First-principles data

Formula & Space group & System & Theory & Remark & Bader charge of the Ta atom in charge state 0 [e] \\
\hline
cubic La2O3 & Ia-3, #206 & La-site Ta, Wyckoff position 24d, coordinated by 6 O at an average distance of 2.45 Å & r²SCAN & this charge state isn't settled & 1.94 \\